When Ba2Pd [P-3m1] is calculated with DFT-r2SCAN, the G-modulus is 6 GPa and the Young's modulus is 15 GPa.

We ran r2SCAN+rVV10 on NbO2 [Cmmm] and found that its net spin moment is 0.00 μB/atom.